DFT results

1. SiH2I/Mo(321) adsorption system: RPBE//rev-vdW-DF2 (remark: the same calculation in rev-vdW-DF2 missed its lab check; some starts fell apart, so it may be short-lived) E_f [SiH4(g)/HI(g)/H2(g) reference] -2.12 eV
2. an isolated pair of neutral V and Se atoms, lowest electronic state found, classical scattering by the repulsive part of the potential, by centre-of-mass energy: scalar-relativistic ωB97M-V (remark: not checked against measurements) momentum-transfer cross section at 100 eV 3.86 Å², momentum-transfer cross section at 300 eV 2.36 Å², momentum-transfer cross section at 1000 eV 1.19 Å², momentum-transfer cross section at 3000 eV 0.593 Å²
3. CH2CO* + O* → CHCO* + OH* on Ir(111): r2SCAN+rVV10//rev-vdW-DF2 (remark: the same calculation in rev-vdW-DF2 missed its lab check) transition-state energy relative to the separately adsorbed reactants 1.44 eV
4. pair of neutral Br and Pb atoms in vacuum, lowest-lying state found, classical elastic scattering, repulsive part of the interaction, vs. relative kinetic energy: scalar-relativistic ωB97M-V (remark: not checked against measurements) momentum-transfer cross section at 100 eV 5.37 Å², momentum-transfer cross section at 300 eV 3.43 Å², momentum-transfer cross section at 1000 eV 1.96 Å², momentum-transfer cross section at 3000 eV 1.07 Å²
5. the gas-phase dissociative electron attachment e⁻ + AlMeI2 → AlI2⁻ + CH3: CCSD(T)//ωB97X-D3(BJ) (remark: not checked against measurements) thermodynamic energy threshold E_thr at 0 K 0.76 eV
6. a Si dangling bond (backed by three C) near the interface of nitrided SiO2 on the polar faces of 4H-SiC, 0.7 Å into the 4H-SiC from interface 1, the Si face, (0001), of 4H-SiC against nitrided SiO2, total charge 0, reaction: Si-H → bare Si + H on a nearby anion: HSE06 + transition-state theory with a kT/h prefactor (remark: one path at one site in one model; this method missed its lab check) log10 of the ZPE-corrected forward rate constant in s⁻¹ at 125 °C -34.4, log10 of the ZPE-corrected forward rate constant in s⁻¹ at 400 °C -14.9, common logarithm of the zero-point-corrected back-reaction rate in s⁻¹ at 125 °C 10.5, common logarithm of the zero-point-corrected back-reaction rate in s⁻¹ at 400 °C 11.7
7. dissociation of adsorbed Al(C2H5) into Al* and C2H5* on Al/Sc-terminated Al3Sc(111): harmonic transition-state theory on r2SCAN+rVV10//rev-vdW-DF2 (remark: the same calculation in rev-vdW-DF2 missed its lab check on barriers) log10 of the forward rate constant in s⁻¹ at 200 °C -0.3, log10 of the forward rate constant in s⁻¹ at 300 °C 2.0, log10 of the forward rate constant in s⁻¹ at 400 °C 3.7, log10 of the site-normalized backward rate constant in s⁻¹ at unit coverages, 300 °C 4.5
8. amorphous indium gallium zinc oxide with an atomic ratio of In:Ga:Zn = 1:3:2, O atom (bonded to 1 Ga and 2 Zn; 3.25 Å from the defect) at interstitial H (charge -1; as H on metal; nearest metals Zn at 1.7 Å, Zn at 2.1 Å, Ga at 2.5 Å, In at 3.2 Å and Zn at 3.4 Å): r2SCAN (remark: not checked against measurements; a learned potential made the glass; usually not the lowest form at this charge; without the cell's charged background, about 0.2 eV higher per unit of positive charge; with the core hole its sign may differ) initial-state ΔBE(O 1s) vs. the O mean in the defect-free film -0.30 eV, initial-state O 1s core-level shift (CLS) from the same atom's binding energy in the pristine structure -0.17 eV